DFT results

When GaMe3 adsorbed on bare Ge(111), with adatoms and rest atoms (2×2) (coverage 0.60 per nm², reacted: split into GaC2H6 (on Ge) and CH3 (on Ge), 1 Ga-C bond opened) is calculated with HSE06-D3//r2SCAN+rVV10 (remark: the same calculation in r2SCAN+rVV10 missed its lab check; other products may be lower), the reactive adsorption energy from the gas (negative if exothermic) is -2.02 eV.

When SiH(NMe2)3 adsorbed on fluorinated rutile SnO2(110), with 4.7 terminal F and 4.7 bridging F per nm² (coverage 0.78 per nm², reacted: its Si on 1 F, rearranged, and in the adsorbate 1 Si-H bond opened and 1 N-H bond formed) is calculated with rev-vdW-DF2//r2SCAN+rVV10 (remark: not checked against measurements; electrons probably enter the slab's conduction band, so it's sensitive to the cell and method; depends on the slab's thickness; other products may be lower), the reactive adsorption energy from the gas (negative if exothermic) is -3.98 eV.